Simulation summary

Calculations on C3H7ClOSn in P21/c with r2SCAN+rVV10 yield a distance to the next valence band of 0.00 eV.
With r2SCAN+rVV10, we obtain for Ba3LaScS6 in R-3c, rhombohedral a distance to the next valence band of 0.00 eV.
Calculations on CsSmCdTe3 in Cmcm, orthorhombic with r2SCAN+rVV10 yield a distance to the next valence band of 0.06 eV.
With DFT-r2SCAN, we obtain for Cs3HSe2O8 in C2/c, monoclinic a distance to the next valence band of 0.00 eV.
Calculations on K5AgI4 in I4/mmm, tetragonal with r2SCAN+rVV10 yield a distance to the next valence band of 2.13 eV.
Calculations on Tl2BeSnS4 in I-4 with r2SCAN+rVV10 yield a distance to the next valence band of 0.57 eV.
With DFT-r2SCAN, we obtain for AgCu2VSe4 in P-42m a distance to the next valence band of 0.00 eV.
Calculations on Sr2VN3 in Cmce, orthorhombic with DFT-r2SCAN yield a distance to the next valence band of 0.00 eV.
With r2SCAN+rVV10, we obtain for C4H16Br6N2Sn in Pnnm, orthorhombic a distance to the next valence band of 0.00 eV.
Calculations on BaSnTe3 in C2/m, monoclinic with r2SCAN+rVV10 yield a distance to the next valence band of 0.14 eV.
With DFT-r2SCAN, we obtain for K2TlBiF6 in R3, rhombohedral a distance to the next valence band of 1.45 eV.
Calculations on RbAgSe3 in C2/c with r2SCAN+rVV10 yield a distance to the next valence band of 0.43 eV.